First-principles data

Q: What does r2SCAN+rVV10 give for HO7P2Tl5 [P1]?
A: The change of the mean refractive index with pressure is 81.54 10⁻³ per GPa, the largest acousto-optic figure of merit for longitudinal sound is 212.7 10⁻¹⁵ s³/kg and the largest Brillouin figure n⁷p²/ρv is 1600.7 10⁻⁹ m² s/kg.

Task: estimate the r2SCAN+rVV10 result for the cesium selenide Cs2Se2 [Immm].
Answer: change of the mean refractive index with pressure 47.23 10⁻³ per GPa, largest acousto-optic figure of merit for longitudinal sound 100.7 10⁻¹⁵ s³/kg and largest Brillouin figure n⁷p²/ρv 705.6 10⁻⁹ m² s/kg

Q: What does r2SCAN+rVV10 give for Tl4PbI6 [P4/mnc]?
A: The change of the mean refractive index with pressure is 97.67 10⁻³ per GPa, the largest stress-optic coefficient is 72.6 per TPa, the largest acousto-optic figure of merit for longitudinal sound is 407.83 10⁻¹⁵ s³/kg and the largest Brillouin figure n⁷p²/ρv is 1687.2 10⁻⁹ m² s/kg.

Q: What does r2SCAN+rVV10 give for Ca2P2Se6 [P2_1/c]?
A: The change of the mean refractive index with pressure is 39.34 10⁻³ per GPa, the largest stress-optic coefficient is 20.62 per TPa, the largest acousto-optic figure of merit for longitudinal sound is 58.1 10⁻¹⁵ s³/kg and the largest Brillouin figure n⁷p²/ρv is 1922.2 10⁻⁹ m² s/kg.